First-principles data

crystal & space group & case & theory & remark & result \\
\hline
Co2TaGe & P63/mmc & - & DFT-r2SCAN & - & density 11.78 g/cm³; energy above competing phases 101 meV/atom; cohesive energy 5.58 eV/atom; states at Fermi level 0.41 per eV per atom \\
tetragonal Ru$_2$WO$_6$ & P-42$_1$m, tetragonal & - & DFT-r2SCAN & - & shear modulus 98 GPa; Young's modulus 263 GPa \\
orthorhombic FeInO$_3$ & Pnma, orthorhombic & (120) face & DFT-r2SCAN & - & surface energy 1.31 J/m2 \\
Y3ScCu4Ge2Si2 & Cmc21 & - & r²SCAN+rVV10 & - & formation energy -0.73 eV/atom \\
tetragonal Ti$_2$Co$_3$CuGa$_2$ & P4$_2$/mcm, tetragonal & - & DFT-r2SCAN & - & volume 12.6 Å³/atom \\
CuMoTe2S6 & P2 & - & r²SCAN+rVV10 & - & formation energy -0.18 eV/atom \\
ZnScNb2N5 & R3m & - & DFT-r2SCAN & - & computed band gap 0.00 eV \\
orthorhombic Ca$_2$FeRh$_4$B$_4$ & Fmmm, orthorhombic & - & DFT-PBEsol & - & shear modulus 93 GPa; Young's modulus 235 GPa \\
GaZr2MoN5 & P1 & no spin & DFT-r2SCAN & - & volume 12.3 Å³/atom \\
monoclinic BiAlO$_3$ & Cm, monoclinic & - & an optimally tuned hybrid (PBE-based, with a spin-orbit correction) & - & computed excess of the least direct gap over the band gap, by the optimally tuned hybrid 0.44 eV \\
TaSe & P21/m & - & r²SCAN+rVV10 & - & formation energy -0.72 eV/atom \\
MgTa2N4 & I-42d & - & DFT-r2SCAN & - & volume 12.2 Å³/atom \\
Th3Sb3As & R3c & (12-32) surface & r²SCAN+rVV10 & may be polar & surface energy 1.21 J/m2 \\
hexagonal V$_7$CrGa$_4$N$_4$ & P6$_3$mc, hexagonal & - & DFT-r2SCAN & - & computed band gap 0.00 eV \\
trigonal AlIBr$_2$ & P3$_1$12, trigonal & - & DFT-HSE06 & - & computed least direct gap 2.24 eV; computed band gap with spin-orbit coupling 2.15 eV \\
tetragonal Ti$_4$Cr$_2$AlSn & I-42d, tetragonal & - & PBEsol+DMFT at 600 K with a fixed double counting & - & magnetic ions' share of the states at the poorer edge of the gap by DMFT, taken as 0 if there is no gap or a wide band sets it 0.00 % \\